Task: estimate the RPBE//rev-vdW-DF2 result for the reaction HI* → H* + I* on Si-terminated NbSi2(10-12) (remark: the surface itself rearranges).
Answer: transition-state energy relative to the adsorbed reactant 0.17 eV and TS energy vs. gas-phase reactant 0.26 eV

Q: What does HSE06 on r2SCAN+rVV10 geometries give for Sn-doped polar orthorhombic (Pca2_1) ZrO2 with Sn on 3.12% of the cation sites and uncompensated vacancies on 3.12% of the O sites (stress-free, one quasi-random Zr31SnO62 cell, uniform polarization reversal with the polar and spacer layers swapping roles)?
A: The theoretical Eg (at the transition state) is 2.43 eV.